compound; symmetry; case; theory; remark; result
RbKCd2As2; P4mm; -; PET-OMAD-S (machine-learned potential); -; "shear modulus (Hill average) 15.24 GPa; Young's modulus (Hill average) 37.92 GPa; elastic constant C11 59.39 GPa; elastic constant C12 10.74 GPa; elastic constant C13 13.69 GPa; elastic constant C33 33.72 GPa"
naquite (iron monosilicide); -; -; TPSS; -; volume 10.7 Å³/atom
WMoSe4; Cm; at 6 GPa; GFN1-xTB (tight binding); -; lowest optical phonon at the zone centre (negative if imaginary) 90.76 cm⁻¹
NaSrTeI; R3m; -; PET-OMAD-S (machine-learned potential); -; "lowest optical phonon at the zone centre (negative if imaginary) 55.73 cm⁻¹; mean lattice thermal conductivity at 300 K 0.702 W/(m K); lattice thermal conductivity across the c axis at 300 K 0.828 W/(m K); lattice thermal conductivity along the c axis at 300 K 0.449 W/(m K); mean lattice thermal conductivity at 300 K with a single isotope of each element 0.702 W/(m K)"
TaNb3P3N; Cm; -; r2SCAN; -; formation energy -0.98 eV/atom
Ba2BiInS5; Cmc2_1; -; vdW-DF-cx; doubtful: it includes the strain energy of another functional's geometry; formation energy -1.42 eV/atom
Heusler ZrAu2In; -; -; HISS; without LO-TO splitting; highest zone-center phonon frequency 146 cm-1
V3Te2; I4/mmm; -; rVV10; -; "lattice constant a 3.323 Å; lattice constant c 18.10 Å; density 6.783 g/cm³; mean distance to the nearest neighbour 2.698 Å"
InGa3As2P2; Amm2; -; AM05; -; volume 23.2 Å³/atom
TiIrNiGe; I-4m2; -; RPA@r²SCAN; -; formation energy -0.54 eV/atom
TaNi; P4/nmm; -; PET-MAD-S 1.6 (machine-learned potential); -; lowest optical phonon at the zone centre (negative if imaginary) 133.8 cm⁻¹
HgZnSe2; I-42d; -; PET-OMAD-S (machine-learned potential); -; "elastic constant C44 29.35 GPa; highest zone-centre vibration of the computed cell 217.6 cm⁻¹; Poisson's ratio (Hill average) 0.337; longitudinal speed of sound in a polycrystal 3.470 km/s; transverse speed of sound in a polycrystal 1.722 km/s; elastic Debye temperature 196.0 K"
Sn3GeO4; P1; -; MACE-MPA-0 (machine-learned potential); doubtful: it includes the strain energy of another functional's geometry; energy of mixing from GeO and SnO in the Pca21 structure -5.278 meV/atom
Ti2V3Ni; R-3m; -; PET-OMat-S (machine-learned potential); -; formation energy -0.12 eV/atom
RbZnAs; P-6m2; in the KZnAs lattice; LDA; -; computed smallest direct gap 0.678 eV
TaAu5; C2/m; at 9 GPa; PET-OMAD-S (machine-learned potential); without LO-TO splitting; highest zone-center phonon frequency 177 cm-1